| formula | symmetry | case | method | remark | result |
|---|---|---|---|---|---|
| otherwise H-saturated Si(110) | - | reaction SiH2(g) → SiH2* (addition to dangling bonds; the Si atom bridges the two sites) at two bonded surface atoms (bare Si and bare Si), 1.25 nm² cell | HSE06-D3(BJ)//r2SCAN+rVV10 | not checked against measurements; a structure isn't fully relaxed | overall reaction energy, from the separated reactants to the product -3.48 eV |
| the gas-phase oxidative addition Rh(acac)(CO) + SiH2Cl2 → Rh(SiH2Cl)(acac)Cl(CO) | - | acac: acetylacetonate | ωB97X-D3(BJ) | - | Si–Cl distance in the product (broken bond) 2.64 Å; MBO of the broken Si–Cl bond in the product 0.28; length of the newly formed Rh–Si bond in the product 2.28 Å; Mayer bond order of the product's new rhodium–silicon bond 0.93; length of the newly formed Rh–Cl bond in the product 2.31 Å; Mayer bond order of the product's new rhodium–chlorine bond 0.86 |
| gaseous Si(OH)3(OEt)⁺ | - | doublet, cation of: ethoxytrihydroxysilane | ωB97X-D3(BJ) | - | smallest silicon–oxygen internuclear separation (central atom to ligand) 1.594 Å; maximum Si–O distance (central atom to ligand) 1.772 Å; smallest O–Si–O bond angle 100 °; ∠(O–Si–O)_max 120 ° |
| gas-phase dissociative electron attachment e⁻ + SiMe(OH) → SiMe + OH⁻ | - | - | CCSD(T)//ωB97X-D3(BJ) | not checked against measurements | thermochemical onset at 0 K 3.47 eV |
| non-crystalline InGaZnO₄ | - | O atom (bonded to 4 Zn; 3.23 Å from the defect) at interstitial H (charge -1; as a hydroxyl; nearest metals In at 2.5 Å, In at 2.5 Å, In at 2.6 Å, Zn at 2.9 Å and Ga at 3.1 Å) | DFT (r2SCAN) | such values missed their lab check; a learned potential made the glass; metals trap two of the electrons, and in HSE06 such forms are almost never as stable as charge +1; includes a lasting rearrangement of the glass | ¹⁷O NMR quadrupolar coupling parameter C_Q 2.37 MHz; quadrupolar asymmetry 0.68 |
| a-Si₃N₄ slab terminated by NH₂ (4.3 nm⁻²) and NH (4.3 nm⁻²) | - | MoCl5 adsorbed on a full inhibitor layer of butanoic acid (bound by nPrCOOH + NH2* → C4H7O2* + NH3; 4.3 per nm²), less one molecule per cell,, 1.16 nm² cell | transition-state theory on HSE06-D3(BJ)//r2SCAN+rVV10 | not checked against measurements; one patch of a glass that a learned potential made; the slab has a lower form; with estimated vibrations | Arrhenius activation energy of molecular desorption at 400 °C 0.94 eV; 250 °C rate constant for desorption as the intact molecule, as log10(k/s⁻¹) 10.0; 400 °C rate constant for desorption as the intact molecule, as log10(k/s⁻¹) 12.0 |
| amorphous In-Ga mixed oxide with a molar In-to-Ga ratio of 3:1 | - | In atom (with a share of the trapped electrons; neighbours O at 2.10, 2.24, 2.28, 2.31 and 2.35 Å; nearest metal Ga at 2.83 Å; 1.9 Å from the defect) at an O vacancy (charge 0; the missing O was bonded to 2 In and 2 Ga; nearest metals Ga at 1.8 Å, In at 1.9 Å, Ga at 2.2 Å, In at 2.7 Å and Ga at 3.3 Å) | DFT (r2SCAN) | such values missed their lab check, which had only other elements; a learned potential made the glass; it may ionize in a larger cell | QCC C_Q for In-115 161 MHz; quadrupolar asymmetry 0.57 |
| WBe₁₂ | I4/mmm, #139 | r2SCAN structure | HSE06 + Boltzmann transport with a constant mean free path | not checked against measurements | transverse orbital magnetoresistance Δρ/ρ at Bλ = 100 T nm (averaged over three axes) 3.5 %; transverse orbital magnetoresistance Δρ/ρ at Bλ = 1000 T nm (averaged over three axes) 75 %; ordinary (orbital) longitudinal magnetoresistance averaged over three axes at a field–mean-free-path product of 100 T nm 1.5 %; ordinary (orbital) longitudinal magnetoresistance averaged over three axes at a field–mean-free-path product of 1000 T nm 18 % |
| amorphous InGaZnO_x (In/Ga/Zn molar ratio 2/1/1) | - | O atom (bonded to 1 In, 1 Ga and 1 Zn; 2.72 Å from the defect) at an O vacancy (charge +2; the missing O was bonded to 3 In and 1 Zn; nearest metals In at 2.1 Å, In at 2.4 Å, Zn at 2.5 Å, In at 2.8 Å and Zn at 3.1 Å) | DFT (r2SCAN) | not checked against measurements; a learned potential made the glass; includes a lasting rearrangement of the glass; without the cell's charged background, about 0.2 eV higher per unit of positive charge; with the core hole its sign may differ | O 1s binding energy shift in the initial-state approximation, relative to the O mean in the pristine film -0.14 eV; O 1s binding energy shift in the initial-state approximation, relative to the same atom without the defect 0.02 eV |
| amorphous InGaZnO_x (In/Ga/Zn molar ratio 5/1/6) | - | O atom (neighbours Zn at 1.95 Å (which has 4 O), In at 2.04 Å (5 O), In at 2.09 Å (6 O)), defect-free, quenched sample 4, 1 eV broadening, energy scale calibrated to ZnO's measured peak | LAK with a full core hole on r2SCAN geometries | not checked against measurements; a learned potential made the glass | O K-edge XAS peak cross-section (1st of 4 peaks) 0.69 Mb; O K-edge absorption cross section at the 2nd of 4 peaks 0.73 Mb; photoabsorption cross-section σ at the 3rd of 4 O K-edge peaks 0.88 Mb; O K-edge XAS intensity at the top of peak 4 of 4 (as a cross section) 0.30 Mb |
| 3C-SiC | F-43m, #216 | Ba-on-Si substitution (Ba_Si) | r2SCAN with HSE06 band edges | - | most positive stable charge state 2 e; lowest stable charge state -1 e |
| substrate-free HfO₂ film 6 cation layers thick, cut parallel to the (001) plane of the monoclinic P21/c crystal | - | with 2 × (O added as a peroxide) on each face per 26 Å² cell | r2SCAN on r2SCAN+rVV10 geometries | not checked against measurements | specific surface energy (mean of both faces, relative to the crystal and free O2 at 0 K) 2.2 J m⁻²; energy with respect to the bulk monoclinic (P21/c) phase and isolated O₂ at 0 K 594.4 meV per cation; surface peroxide formation energy E_f per extra O atom (bare slab reference, O₂ reservoir, negative if favorable) 0.329 eV; absolute vacuum-level difference between the two surfaces 0.00 eV |
| amorphous InGaZnO_x (In/Ga/Zn molar ratio 1/3/6) | - | Zn atom (bonded to 5 O; 3.84 Å from the defect) at an O vacancy (charge 0; the missing O was bonded to 4 Zn; nearest metals Zn at 1.6 Å, Zn at 1.7 Å, Zn at 1.8 Å, Zn at 1.9 Å and Zn at 2.7 Å) | LAK on r2SCAN geometries | such values missed their lab check; a learned potential made the glass | ⁶⁷Zn quadrupole coupling constant (C_Q) -23.3 MHz |
| TiSi₂ | Cmcm, #63 | site-exchange disorder, long-range order parameter 0.91, where 1 is ordered and 0 random | LDA on PBEsol geometries | - | DOS at E_F 0.32 states/(eV atom); E − E_perfect per atom 0.094 eV per atom |
| gaseous TiF(OH)3 | - | name: fluorotrihydroxotitanium | binary-encounter-Bethe (BEB) theory on Hartree-Fock orbitals with an ωB97M-V threshold | not checked against measurements; Hartree-Fock's electronic state may differ from DFT's | peak total electron-impact ionisation cross-section 8.91 Å²; electron energy at the peak of the ionisation cross section 104 eV |
| wurtzite Al₀.₆₇Sc₀.₃₃N doped with 12.5% In on the cation sites | - | stress-free, one quasi-random Al26Sc16In6N48 cell, uniform polarization reversal through the layered hexagonal structure | DFT (PBEsol) | the same calculation in r2SCAN+rVV10 missed its lab check; real films switch at far lower fields | homogeneous-switching coercive field from the path's steepest slope, forward 11.4 MV/cm; ideal coercive field from the steepest point of the switching energy profile, backward 11.2 MV/cm |
| Mo(110)–amorphous SiO₂–Mo(110) junction with O added at an areal density of 1.8 nm⁻² | - | O atom (bonded to 1 Si at 1.65 Å and 3 Mo at 2.17 to 2.44 Å; 1.5 Å into the amorphous SiO2 from the electrode's outer plane) in a stack | PBEsol ΔSCF on r2SCAN geometries | atoms' shifts narrowly missed their lab check; one small model of the interface; the stack has a lower, rebuilt form; the oxide's binding energies are probably too high | O 1s core-level binding energy referenced to E_F and calibrated against one experimental peak 531.81 eV |
| asymmetric 33.6° grain boundary (-2 -13 5)/(-3 -3 2) (Σ33) in L12 Al3Sc | - | - | DFT (r2SCAN) | not checked against measurements; a lower structure may exist | grain boundary energy (γ_gb) 1.21 J m⁻² |
| substrate-free ZrO₂ film 8 cation layers thick, cut parallel to the (011) plane of the monoclinic P21/c crystal | - | with 1 NH3 taken up on each face per 38 Å² cell | one-shot HSE06 on r2SCAN+rVV10 orbitals and geometries | not checked against measurements; sensitive to the arrangement of H | change in ionization potential relative to the bare film (from the bulk VBM, averaged over both surfaces) -0.18 eV |
| the reaction BHBr2* → BHBr* + Br* on W(110) | - | - | rev-vdW-DF2 | not checked against measurements | energy change of the surface reaction, each species adsorbed on its own -1.08 eV |
| SF₄⁻ + Cl dissociation channel of electron attachment to an isolated SF₄Cl molecule | - | - | r2SCAN-D4//ωB97X-D3(BJ) | not checked against measurements | thermochemical onset at 0 K -1.24 eV |
| H₂O* → OH* + H* on the Sc/Si-terminated ScSi(010) surface (lattice constants c < a < b) | - | - | harmonic transition-state theory on optB88-vdW//rev-vdW-DF2 | the same calculation in rev-vdW-DF2 missed its lab check on barriers | log10 k_f(200 °C) in s⁻¹ 8.9; log10 k_f(300 °C) in s⁻¹ 9.6; log10 k_f(400 °C) in s⁻¹ 10.0; log10 k_b (s⁻¹ per site, unit coverages) at 300 °C -3.3; log10 of the fraction of gas-phase collisions with the surface that lead to reaction at 300 °C 0.0 |
| gas-phase reaction Ge(OtBu)4 + H2O → Ge(OH)(OtBu)3 + tBuOH | - | - | PBE0-D3(BJ) | not checked against measurements | enthalpy change of the reaction at 298 K 6.6 kJ mol⁻¹; reaction entropy change at 298 K, 1 bar 57 J/(mol K) |
| amorphous InGaZnO_x (In/Ga/Zn molar ratio 5/1/3) | - | In atom (neighbours O at 2.06, 2.11, 2.13, 2.14 and 2.33 Å; nearest metal In at 3.16 Å; 5.13 Å from the defect) at an O vacancy (charge +1; the missing O was bonded to 1 Ga and 2 Zn; nearest metals Ga at 1.8 Å, Zn at 2.0 Å, Zn at 2.2 Å, In at 2.9 Å and Ga at 3.4 Å) | DFT (r2SCAN) | not checked against measurements; a learned potential made the glass; this method's Ga and In couplings were 30 to 70% too small in two measured radicals; the isotropic part lacks core polarization; this form is never the stable one in HSE06 | ¹¹⁵In Fermi contact hyperfine coupling 54.1 MHz; ¹¹⁵In HFCC (smallest-magnitude principal component) 52.1 MHz; second-strongest principal hyperfine coupling to the indium-115 nucleus 52.6 MHz; ¹¹⁵In A-tensor principal value (largest by absolute value) 57.5 MHz |
| P at the Σ5 (001) twist grain boundary in bcc Mo | - | substituting on the most compressed Mo site, one solute atom per 0.99 nm² | DFT (r2SCAN) | this method missed its lab check | dopant or impurity segregation energy, bulk Mo substitutional site as zero (negative if trapped) -1.16 eV |
| amorphous In-Zn mixed oxide with a molar In-to-Zn ratio of 1:5 | - | O atom (bonded to 4 Zn; to 5 Zn without the defect; 2.55 Å from the defect) at an O vacancy (charge +2; the missing O was bonded to 4 Zn; nearest metals Zn at 2.1 Å, Zn at 2.5 Å, Zn at 2.6 Å, Zn at 2.7 Å and Zn at 3.7 Å) | DFT (r2SCAN) | not checked against measurements; a learned potential made the glass; includes a lasting rearrangement of the glass; without the cell's charged background, about 0.2 eV higher per unit of positive charge; with the core hole its sign may differ | O 1s binding energy shift in the initial-state approximation, relative to the O mean in the pristine film 0.49 eV; O 1s binding energy shift in the initial-state approximation, relative to the same atom without the defect 0.29 eV |
| electron-induced dipolar dissociation of gaseous YOF into O⁻ and YF⁺ | - | - | B2GP-PLYP-D3(BJ)//ωB97X-D3(BJ) | not checked against measurements | thermochemical onset at 0 K 11.35 eV |
| elementary step *SiI₂N(C(CH₃)(NCH₃))(CH₃) → *SiIN(C(CH₃)(NCH₃))(CH₃) + *I over CoSi₂(111) (Si-terminated) | - | - | rev-vdW-DF2 | not checked against measurements | energy change of the surface reaction, each species adsorbed on its own -0.37 eV |
| amorphous SiOCN with 11% H (modelled as Si40O40N18C10H14) | - | reaction Si-C + NH3 → Si-NH2 + H-C of one molecule with one Si-C bond, mean over 3 typical bonds | PBE0-D3(BJ) on r2SCAN+rVV10 geometries | barely checked against measurements; the glass is a bond-switching model; probably about 0.2 eV too low, to judge by coupled cluster on molecules | TS energy (relative to the isolated molecule and bare glass) 2.23 eV |
| amorphous Al₂O₃ bearing 7.2 OH groups per square nanometer | - | N atom (in a molecule with no bond to the surface; bonded to H and 2 C; donating an H bond to O) of intact adsorbed pyrrole, coverage 0.90 per nm² | r2SCAN+rVV10 | one small patch, and a learned potential made the glass; the surface is metastable, as it has a lower form; a bond of the surface opens | bonded N–H distance 1.03 Å; shortest N–C bond length 1.36 Å; longest N–C bond length 1.37 Å; r(H···O) as hydrogen-bond donor 1.88 Å; vertical distance above the highest heavy atom of the adsorbate-free surface 0.2 Å |
| low quartz (SiO₂) | - | defect pair of a vacancy on the O sublattice and a vacancy on the Si sublattice (V_O–V_Si), charge +1, spin 1/2, about C1 symmetry, nucleus: Si with 4 O at 1.58 to 1.89 Å, 2.84 Å from the atom with the most spin | r2SCAN on HSE06 geometries | this charge is never the stable one; the isotropic part lacks core polarization | ²⁹Si a_iso 13.3 MHz; b(²⁹Si) (A∥ = a + 2b) -1.01 MHz |
| AlSb | - | Ta-on-Al substitution (Ta_Al) | hybrid DFT (HSE06) | a charge may not be stable; a further charge may be stable | lowest stable charge state -2 e |